| Crystal | Space group | Theory | ΔEf [eV atom⁻¹] |
|---|---|---|---|
| Bi₂TlRbO₄ | C2 | hybrid DFT (HSE06) | -1.07 |
| Co₂KTeO₆ | P6₃22 | r²SCAN+rVV10 | -1.40 |
| Ta₂GeC | P6₃/mmc | DFT (PBE) | -0.49 |
| Ni₃CaO₄ | Pm3̄n | r²SCAN+U | -1.50 |
| NiTaB | P6̄2m | DFT (r2SCAN) | -0.60 |
| MgY₂As₂ | P4/mbm | DFT (PBE) | -1.13 |
| Sr2YUO6 | P21/c | r²SCAN+U | -3.61 |
| Y₂C₁₂Te₃ | P3̄ | r²SCAN+rVV10 | -0.46 |